{"formula": "Sn2Pd3Ca2", "sg": "R3m, #160", "xc": "HSE06", "average DOS within approximately ±0.2 eV of the Fermi level [states/eV per atom]": 0.429}
{"formula": "Hg3Se2Te", "sg": "Imm2, #44", "xc": "PBEsol", "B_0 [GPa]": 48}
{"formula": "GaMo2C", "sg": "R3m, #160", "xc": "HSE06", "minimum optical phonon frequency ω_min at the Γ point (imaginary modes negative) [1/cm]": 116.8}
{"formula": "Zn3HgTe4", "sg": "Amm2, #38", "xc": "r2SCAN", "minimum optical phonon frequency ω_min at the Γ point (imaginary modes negative) [1/cm]": 22.80, "direction-averaged lattice contribution to the thermal conductivity at 300 K [W m⁻¹ K⁻¹]": 3.004, "average lattice thermal conductivity of the isotopically pure crystal at 300 K [W m⁻¹ K⁻¹]": 3.061}
{"formula": "Zn4SeS2Te", "sg": "Cm", "case": "+3.6% uniaxial strain along [100]", "xc": "HSE06", "remark": "without LO-TO splitting", "top zone-centre optical mode [1/cm]": 281}
{"formula": "TiAgKF6", "sg": "P312, #149", "xc": "LDA", "remark": "doubtful", "CBM effective mass [mₑ]": 4.03}
{"formula": "GaPOS3", "sg": "P1, #1", "case": "under uniaxial strain of -2.4% in the [001] direction", "xc": "PBEsol", "minimum optical phonon frequency ω_min at the Γ point (imaginary modes negative) [1/cm]": 90.93, "ε_∞ (isotropic average)": 5.075, "directionally averaged long-wavelength refractive index": 2.253}
{"formula": "ZnCd2MgO4", "sg": "Pmm2, #25", "xc": "DD-r²SCANH", "calculated band gap [eV]": 2.60}
{"formula": "GaInSe2", "sg": "R3m, #160", "xc": "HSE06+D3(BJ)", "formation energy [eV/atom]": -0.61}
{"formula": "La2SiO5", "sg": "I4_1/amd, #141", "xc": "PBEsol", "B_0 [GPa]": 125}
{"formula": "AgCa2O6I", "sg": "R3, #146", "case": "under uniaxial strain of +1.5% in the [1-100] direction", "xc": "r²SCAN-L", "calculated direct band gap [eV]": 1.597}
{"formula": "Ti2Se", "sg": "P6_3/mmc, #194", "xc": "optB88-vdW", "remark": "without LO-TO splitting", "top zone-centre optical mode [1/cm]": 339}
{"formula": "IrAuS2", "sg": "R-3m, #166", "case": "under uniaxial strain of +2% in the [0001] direction", "xc": "r²SCAN-L", "strain-induced change in total energy [meV/atom]": 5.285, "uniaxial normal stress (compression negative) [GPa]": 4.420}
{"formula": "Zr3Lu", "sg": "P-6m2, #187", "xc": "LDA", "volume per atom [A^3/atom]": 22.5}
{"formula": "chalcopyrite BeSnAs2", "sg": "I-42d", "xc": "HSE06", "calculated band gap [eV]": 1.36}
{"formula": "Ga3InN2As2", "sg": "P3m1, #156", "xc": "LDA", "formation energy [eV/atom]": -0.10}